Simulation summary

| Crystal | Case | Method | Remark | Harmonic free energy of adsorption at 10 Pa (200 °C) [eV] | Harmonic free energy of adsorption at 10 Pa (300 °C) [eV] | Harmonic free energy of adsorption at 10 Pa (400 °C) [eV] |
|---|---|---|---|---|---|---|
| adsorbed SiHI₃ on Si-terminated Mo₃Si(110) | - | optB88-vdW//rev-vdW-DF2 | the same calculation in rev-vdW-DF2 missed its lab check on binding energies | -0.95 | -0.69 | -0.42 |
| adsorbed CH₃CHO on Cu(111) | - | r2SCAN+rVV10//rev-vdW-DF2 | the same calculation in rev-vdW-DF2 missed its lab check on binding energies | 0.62 | 0.84 | 1.06 |
| adsorbed AlBr₃ on Mo(111) | - | r2SCAN+rVV10//rev-vdW-DF2 | the same calculation in rev-vdW-DF2 missed its lab check on binding energies; some starts fell apart, so it may be short-lived | -3.31 | -3.05 | -2.79 |
| adsorbed CH₃CHCH₂ on W(110) | - | RPBE//rev-vdW-DF2 | the same calculation in rev-vdW-DF2 missed its lab check on binding energies | 0.43 | 0.71 | 0.98 |
| adsorbed C₆H₆ on Rh(211) | - | RPBE//rev-vdW-DF2 | the same calculation in rev-vdW-DF2 missed its lab check on binding energies | 0.30 | 0.57 | 0.83 |
| CH2CHCHCCH2 adsorbed on Ni/Si-terminated NiSi(010) (axes b < a < c) | - | optB88-vdW//rev-vdW-DF2 | the same calculation in rev-vdW-DF2 missed its lab check on binding energies | -1.70 | -1.38 | -1.06 |
| TiCl₃ on (131)-oriented C54 TiSi₂ with a mixed Si/Ti terminating layer (crystal axes chosen so that a < b < c) | - | optB88-vdW//rev-vdW-DF2 | the same calculation in rev-vdW-DF2 missed its lab check on binding energies | -3.01 | -2.73 | -2.46 |
| CH2CCH2 adsorbed on Co(0001) | - | rev-vdW-DF2 | this method missed its lab check on binding energies; the program warned about an electronic state | -0.54 | -0.28 | -0.02 |
| PF₃ adsorbate on the Co/Si-terminated CoSi(100) facet | - | RPBE//rev-vdW-DF2 | the same calculation in rev-vdW-DF2 missed its lab check on binding energies | -0.01 | 0.24 | 0.48 |
| SiF₄ adsorbed on Ni-terminated δ-Ni₂Si(100) (axes b < a < c) | - | optB88-vdW//rev-vdW-DF2 | the same calculation in rev-vdW-DF2 missed its lab check on binding energies | 0.74 | 0.95 | 1.15 |
| SiF₃I on MnP-type RhSi(011), Si-terminated, in the b < a < c axis setting | - | rev-vdW-DF2 | this method missed its lab check on binding energies | 0.76 | 1.00 | 1.24 |
| adsorbed Br atom on Si-terminated t-WSi₂(112) | - | optB88-vdW//rev-vdW-DF2 | the same calculation in rev-vdW-DF2 missed its lab check on binding energies | -2.31 | -2.11 | -1.91 |
| cyclo[C(CH3)(SiH3)CHCHCHCH] adsorbed on Sc/Si-terminated ScSi(010) (axes c < a < b) | - | rev-vdW-DF2 | this method missed its lab check on binding energies; the program warned about an electronic state | -0.75 | -0.45 | -0.16 |
| CH3CH2CH3 adsorbed on Al/Co-terminated CoAl(110) | - | r2SCAN+rVV10//rev-vdW-DF2 | the same calculation in rev-vdW-DF2 missed its lab check on binding energies; the slab's lower magnetic state isn't used | 0.66 | 0.87 | 1.09 |
| cymene adsorbed on Ru(0001) | cymene: p-cymene | rev-vdW-DF2 | this method missed its lab check on binding energies | -1.32 | -1.00 | -0.69 |
| adsorbed Si₂Cl₆ on Si-terminated tetragonal MoSi₂(112) | - | rev-vdW-DF2 | this method missed its lab check on binding energies | 0.73 | 0.99 | 1.24 |